Within LDA, Ge2 Pb1 Si1 (P$\bar{4}$m2, No. 115) (remark: doubtful) is found to have a DOS within ~0.2 eV of E$_F$ of 0.091 states/eV per atom.
Within PET-MAD-S 1.6 (machine-learned potential), InGaAlSb3 (Imm2) (-0.5% uniaxial strain along [001]) is found to have an atomic volume of 31 A^3/atom.
A sheet of Bi2Te2S was studied in PBE, where its lattice constant a equals 4.280 Å, its average nearest-neighbour interatomic distance equals 3.039 Å, its thickness t measured between outermost atomic centres equals 7.089 Å, its shortest Bi–neighbor distance in the first coordination shell equals 3.032 Å and its longest center-to-vertex distance in the Bi coordination polyhedron equals 3.050 Å.
C2 Nb1 Si1 (P$\bar{4}$m2, No. 115) was studied in MACE-MPA-0 (machine-learned potential) (remark: without LO-TO splitting), where its ω$_{max}$(Γ) equals 515 cm⁻¹.
ordered Sc$_{0.5}$In$_{0.5}$N (P4/mmm, No. 123) (under an applied pressure of 1.5 GPa) was studied in PBE, where its lattice constant a equals 3.246 Å, its c equals 4.645 Å, its ρ equals 6.370 g/cc, its average nearest-neighbour interatomic distance equals 2.296 Å, its shortest In–neighbor distance in the first coordination shell equals 2.296 Å and its longest center-to-vertex distance in the In coordination polyhedron equals 2.322 Å.
ordered Sn$_{0.25}$Ge$_{0.25}$Si$_{0.5}$O$_2$ (Cmm2, No. 35) (biaxial ε$_∥$ = +0.8%, (100) plane) was studied in SevenNet-l3i5 (machine-learned potential), where its atomic volume equals 10 A^3/atom.
An atomically thin sheet of ordered In$_{0.5}$Ga$_{0.5}$S (constrained to the InGaSe$_2$ lattice) was studied in r2SCAN, where its frequency of the lowest Γ-point optical mode (negative values denote imaginary frequencies) equals 58.02 cm⁻¹.
Within revPBE, ordered CdSe$_{0.5}$S$_{0.5}$ (Pmn2$_1$, No. 31) (biaxial ε$_∥$ = +0.5%, (001) plane) is found to have a strain energy of 0.187 meV/atom and a mean in-plane stress (negative in compression) of 0.202 GPa.